With r²SCAN, we obtain for platinum incorporated on the magnesium sublattice (Pt<sub>Mg</sub>) in magnesium aluminate spinel (remark: the spin is unsure) a local magnetic moment on the Pt atom in charge state +3, within its PAW sphere of 0.38 μB, a local magnetic moment on the Pt atom in charge state +2, within its PAW sphere of 1.07 μB, a local magnetic moment on the Pt atom in charge state +1, within its PAW sphere of 1.75 μB, a local magnetic moment on the Pt atom in charge state 0, within its PAW sphere of 1.33 μB and a local magnetic moment on the Pt atom in charge state -1, within its PAW sphere of 0.67 μB.